DFT results

Compound  Space group  System  Method  Result
orthorhombic CsO4I  Pnma  (001) slab, 21.6 Å thin film  WC  electron affinity χ 3.85 eV
Tl2SeSO4F2  Pm  -  r²SCAN  excess enthalpy over a mechanical mixture of P21/m TlSeO2F and P21/m TlSO2F 0.521 meV per atom